First-principles data

1. TiN(111)/orthorhombic Hf₀.₅Zr₀.₅O₂/TiN(111) stack with 5.6 additional O atoms per nm², O atom (bonded to 1 Si at 1.65 Å, 1 Zr at 2.11 Å and 1 Hf at 2.12 Å; bonded to the added Si; 3.8 Å into the orthorhombic Hf0.5Zr0.5O2 from the electrode's outer plane that the polarization points away from) at Si on Zr's site (3.2 Å into the orthorhombic Hf0.5Zr0.5O2 from the electrode's outer plane that the polarization points away from) in a stack: r2SCAN meta-GGA (remark: one small model of the interface; the oxide has a head-to-head domain wall) Bader charge on O in the ground state -1.53 e, increase in electron population on the core-hole atom from states within about 1 eV of the Fermi energy 0.00
2. C-type scandia, magnesium on the scandium site complexed with zirconium on the scandium site (Mg_Sc–Zr_Sc), charge 0, on the Sc site with 6 O at 2.12 Å and the Sc site with 6 O at 2.08 to 2.16 Å, atom: O with 1 Zr at 2.05 Å, 2 Sc at 2.10 to 2.17 Å and 1 Mg at 2.17 Å, 2.1 Å from the defect: r2SCAN meta-GGA ground-state Bader charge of O -1.39 e, O Bader charge variation ΔQ with respect to the perfect lattice -0.01 e
3. α-cristobalite SiO2(101) with 2.4 OSiMe3 and 2.4 OH per nm², O atom (in a molecule with no bond to the surface; bonded to C and Hf) of intact adsorbed Hf(MeCp)2Me(OMe), coverage 0.61 per nm²: r²SCAN on r²SCAN+rVV10 geometries (remark: one of several forms of this termination) Bader charge on O in the ground state -1.22 e, q_Bader(O) with the core hole (hole charge included) -0.72 e, Bader electron gain ΔN of the adsorbate in response to core ionization (overestimates the transferred charge) 0.06
4. hexagonal lanthana in P3̄m1, aluminum on the lanthanum site complexed with hafnium on the lanthanum site (Al_La–Hf_La), charge +1, atom: O with 1 Al at 1.80 Å, 1 Hf at 2.12 Å and 2 La at 2.48 to 2.49 Å, 1.8 Å from the defect: r2SCAN meta-GGA ground-state Bader charge of O -1.49 e, O Bader charge variation ΔQ with respect to the perfect lattice -0.13 e
5. α-aluminum oxide in R3̄c, yttrium on the aluminum site complexed with a vacant oxygen site (Y_Al–Va_O), q = +2: r2SCAN meta-GGA net Bader charge of one oxygen atom located 1.6 Å from the centre of the defect -1.61 e, net Bader charge of one aluminum atom located 2.0 Å from the centre of the defect 2.49 e, net Bader charge of one oxygen atom located 2.0 Å from the centre of the defect -1.68 e, net Bader charge of one oxygen atom located 2.2 Å from the centre of the defect -1.64 e, net Bader charge of one oxygen atom located 2.5 Å from the centre of the defect -1.62 e, net Bader charge of one oxygen atom located 2.6 Å from the centre of the defect -1.64 e
6. hydroxyl-covered β-Ga₂O₃(010) slab with 5.8 terminal and 5.8 bridging OH per nm² of surface, surface O atom (bonded to H and Ga, and to Ga of the adsorbate; 0.3 Å below the adsorbate-free surface's top heavy atom) beside the adsorbed product of the step O-GaMe2* + O3 → O-GaMe(OOOMe)* (earlier: GaMe3 binds at O-H and loses Me as CH4), adsorbate coverage of 0.73 per nm²: r²SCAN on r²SCAN+rVV10 geometries (remark: the product may have lower forms) Bader charge on O in the ground state -1.32 e, q_Bader(O) with the core hole (hole charge included) -0.82 e
7. monoclinic hafnia in P2₁/c, sulfur on the oxygen site complexed with tin on the hafnium site (S_O–Sn_Hf), O site (3 × Hf, 2.04–2.14 Å), q = +2: r2SCAN meta-GGA net Bader charge of one oxygen atom located 3.0 Å from the centre of the defect -1.18 e, net Bader charge of one oxygen atom located 3.2 Å from the centre of the defect -1.30 e, net Bader charge of one oxygen atom located 3.3 Å from the centre of the defect -1.35 e, net Bader charge of one oxygen atom located 3.7 Å from the centre of the defect -1.33 e, average Bader charge of 2 O atoms 3.8 Å from the defect center -1.33 e, net Bader charge of one hafnium atom located 3.9 Å from the centre of the defect 2.62 e
8. OH-terminated m-ZrO₂(001) (7.5 bridging OH nm⁻²), O atom (in C4H10AlO; bonded to C and Al, and to Zr of the surface) of the adsorbed product of the step O-H* + AlMe2(OiPr) → O-AlMe(OiPr)* + CH4, adsorbate coverage of 0.93 per nm²: r²SCAN on r²SCAN+rVV10 geometries (remark: the product may have lower forms) Bader charge on O in the ground state -1.35 e, q_Bader(O) with the core hole (hole charge included) -0.80 e, Bader electron gain ΔN of the adsorbate in response to core ionization (overestimates the transferred charge) 0.19
9. cubic yttria, silicon on the yttrium site complexed with hydrogen at an interstitial site (Si_Y–Hᵢ), charge +2, on the Y site with 6 O at 2.25 to 2.33 Å, atom: O with 1 H at 0.99 Å, 3 Y at 2.26 to 2.31 Å and 1 O at 2.58 Å, 1.0 Å from the defect: r2SCAN meta-GGA ground-state Bader charge of O -1.43 e, O Bader charge variation ΔQ with respect to the perfect lattice 0.04 e
10. ordered Hf₀.₅Zr₀.₅O₂ in Pc, gallium on the hafnium site complexed with strontium on the hafnium site (Ga_Hf–Sr_Hf), polar orthorhombic phase, Hf and Zr in alternate (001) planes, charge -3, atom: O with 1 Ga at 1.89 Å, 1 Zr at 2.00 Å and 1 Sr at 2.35 Å, 1.9 Å from the defect: r2SCAN meta-GGA ground-state Bader charge of O -1.31 e, O Bader charge variation ΔQ with respect to the perfect lattice 0.02 e
11. B1 magnesia, boron on the magnesium site complexed with a vacant magnesium site (B_Mg–Va_Mg), q = -1: r2SCAN meta-GGA average Bader charge of 2 O atoms 3.6 Å from the defect center -1.64 e, average Bader charge of 2 Mg atoms 4.1 Å from the defect center 1.67 e, net Bader charge of one magnesium atom located 4.3 Å from the centre of the defect 1.66 e, net Bader charge of one magnesium atom located 4.6 Å from the centre of the defect 1.67 e
12. antiferrodistortive STO, sodium on the strontium site complexed with hydrogen at an interstitial site (Na_Sr–Hᵢ), q = 0: r2SCAN meta-GGA average Bader charge of 2 O atoms 3.2 Å from the defect center -1.30 e, net Bader charge of one strontium atom located 3.5 Å from the centre of the defect 1.62 e, net Bader charge of one oxygen atom located 3.5 Å from the centre of the defect -1.31 e, average Bader charge of 2 O atoms 4.2 Å from the defect center -1.30 e, average Bader charge of 2 O atoms 4.6 Å from the defect center -1.28 e
13. ceria (cerium dioxide) in Fm3̄m, scandium on the cerium site complexed with a vacant oxygen site (Sc_Ce–Va_O), charge +1, atom: O with 4 Ce at 2.32 to 2.38 Å, 4.5 Å from the defect: r2SCAN meta-GGA ground-state Bader charge of O -1.18 e, O Bader charge variation ΔQ with respect to the perfect lattice 0.01 e
14. hydroxylated wurtzite ZnO(0001), with 5.6 bridging OH per nm², O atom (in OH; bonded to H, and to 3 Zn of the surface) of reacted HCOOH (split into OH (on Zn) and CHO (on O and Zn)), coverage 0.92 per nm²: r²SCAN on r²SCAN+rVV10 geometries (remark: the slab has an unscreened polarization field; other products may be lower) Bader charge on O in the ground state -1.31 e, q_Bader(O) with the core hole (hole charge included) -0.85 e, Bader electron gain ΔN of the adsorbate in response to core ionization (overestimates the transferred charge) 0.29